With HSE06//r2SCAN+rVV10, we obtain for initially clean GaN(10-10) after adsorption of 12.2 H atoms per nm² (surface area of 0.99 nm² per cell) a shift of the vacuum level from the unmodified surface (against the potential deep in the slab) of 0.04 eV.